Calculated properties

Task: estimate the LAK on r²SCAN geometries result for an O atom (bonded to 3 Ga; to 1 In and 2 Ga without the defect; 3.83 Å from the defect) at an O vacancy holding one H (charge -1; as H on metal; the missing O was bonded to 1 In and 2 Ga; nearest metals In at 1.8 Å, Ga at 2.0 Å, Ga at 2.2 Å, Ga at 3.3 Å and Ga at 3.5 Å) in amorphous InGaO_x (In/Ga = 1/5) (remark: such values missed their lab check; a learned potential made the glass; metals trap two of the electrons, and in HSE06 such forms are almost never as stable as charge +1).
Answer: oxygen-17 quadrupolar coupling C_Q 5.13 MHz

Q: What does DFT (r2SCAN) give for an O atom (bonded to 1 In and 2 Ga; 3.37 Å from the defect) at interstitial H (charge +1; as a hydroxyl; nearest metals In at 2.5 Å, Ga at 2.6 Å, Zn at 2.6 Å, In at 2.6 Å and In at 2.7 Å) in non-crystalline In–Ga–Zn oxide with [In]:[Ga]:[Zn] = 3:1:1 (remark: such values missed their lab check; a learned potential made the glass)?
A: The oxygen-17 quadrupolar coupling C_Q is 5.02 MHz and the quadrupole asymmetry parameter η is 0.28.